First-principles data

Crystal, Space group, Method, Maximum Pockels coefficient r_max [pm/V], Maximum electro-optic figure of merit n³r [pm/V], Largest n³r divided by the dielectric constant along the field [pm/V]
BaZrGe3O9, P-6c2, r2SCAN meta-GGA, 0.95, 5.14, 0.53
orthorhombic K₂AgBi, Cmcm, r2SCAN+rVV10, 0.00, 0.00, 0.00
monoclinic Mg₂CdSe₃, Cc, r2SCAN and r2SCAN+rVV10, 2.10, 22.4, 2.98
orthorhombic Ba₂MgAs₂, Cmc2₁, r2SCAN and r2SCAN+rVV10, 3.63, 86.1, 5.61
triclinic Ba₃SrMo₄O₁₆, P1, r2SCAN meta-GGA, 0.33, 2.06, 0.22
kesterite Ag₂ZnGeS₄, I4̄, r2SCAN meta-GGA, 3.82, 63.0, 6.84
rhombohedral Nd₂(C₃H₂O₆)₃·6H₂O, R32, r2SCAN and r2SCAN+rVV10, 1.24, 4.60, 0.91
orthorhombic Zr₃WN₆, Cmc2₁, r2SCAN meta-GGA, 3.81, 95.6, 3.37